First-principles data

Formula; Symmetry; Theory; ρ_calc [g cm⁻³]; Energy above the lowest-energy combination of other phases [meV per atom]
ordered In0.5Ga0.5Se0.5S0.5; P-3m1, trigonal; vdW-DF3-opt2; 4.78; 37